C3H3InO6 [P63]; r2SCAN+rVV10 shifted to the HSE06 gap; ordinary refractive index at 589 nm 1.61; refractive index at 589 nm for light polarized along c 1.57
CuSe6F2 [P-1, triclinic]; r2SCAN+rVV10 shifted to the HSE06 gap; refractive index at 589 nm for light polarized at 5° to a 2.25; RI at 589 nm (vibration direction 25° from b) 2.71; principal index of refraction at λ = 589 nm with vibration direction 36° from c 3.72
Np2O2S [P-3m1, trigonal]; r2SCAN shifted to the HSE06 gap; ordinary refractive index at 589 nm 3.68; refractive index at 589 nm for light polarized along c 3.36
Ba3SnTeS4 [Cmcm]; r2SCAN+rVV10 shifted to the HSE06 gap; refractive index at 589 nm for light polarized along a 2.43; refractive index n_b at 589 nm 2.41; refractive index at 589 nm for light polarized along c 2.44
C12H20Si2 [C222_1, orthorhombic]; r2SCAN+rVV10 shifted to the HSE06 gap; refractive index at 589 nm for light polarized along a 1.65; refractive index n_b at 589 nm 1.85; refractive index at 589 nm for light polarized along c 1.64
NaSbTeS [R3m]; r2SCAN+rVV10 shifted to the HSE06 gap; ordinary refractive index at 589 nm 5.21; refractive index at 589 nm for light polarized along c 4.04
YVNi2Sn2 [Pmn2_1, orthorhombic]; r2SCAN shifted to the HSE06 gap; refractive index at 589 nm for light polarized along a 3.83; refractive index n_b at 589 nm 3.97; refractive index at 589 nm for light polarized along c 3.89
Zr2O3 [Pnma]; r2SCAN shifted to the HSE06 gap; refractive index at 589 nm for light polarized along a 3.22; refractive index n_b at 589 nm 4.47; refractive index at 589 nm for light polarized along c 3.58
CmAsO4 [I41/a]; r2SCAN shifted to the HSE06 gap; ordinary refractive index at 589 nm 1.97; refractive index at 589 nm for light polarized along c 1.95
Li2AgLaCl6 [R3, rhombohedral]; r2SCAN shifted to the HSE06 gap; ordinary refractive index at 589 nm 1.79; refractive index at 589 nm for light polarized along c 1.77
BiRuO4 [P2_1/c, monoclinic]; r2SCAN shifted to the HSE06 gap; refractive index n_b at 589 nm 3.75; refractive index at 589 nm for light polarized at 11° to a 3.28; principal index of refraction at λ = 589 nm with vibration direction 23° from c 4.01
Ba2Hg(BO3)2 [C2/m, monoclinic]; r2SCAN shifted to the HSE06 gap; refractive index at 589 nm for light polarized along a 1.86; refractive index along c* at a wavelength of 589 nm 1.88; refractive index n_b at 589 nm 1.94
NaGeO(PO4) [C2/c, monoclinic]; r2SCAN shifted to the HSE06 gap; refractive index at 589 nm nearly parallel to a* 1.70; refractive index n_b at 589 nm 1.72; principal index of refraction at λ = 589 nm with vibration direction 7° from c 1.73
Bi6GeSe10 [R-3m, rhombohedral]; r2SCAN+rVV10 shifted to the HSE06 gap; ordinary refractive index at 589 nm 6.15; refractive index at 589 nm for light polarized along c 5.10
CdRuTeO6 [P-31c]; r2SCAN shifted to the HSE06 gap; ordinary refractive index at 589 nm 4.10; refractive index at 589 nm for light polarized along c 2.14
zincospiroffite (Zn2Te3O8); r2SCAN shifted to the HSE06 gap; refractive index at 589 nm for light polarized at 37° to a 2.00; refractive index n_b at 589 nm 2.03; principal index of refraction at λ = 589 nm with vibration direction 27° from c 2.16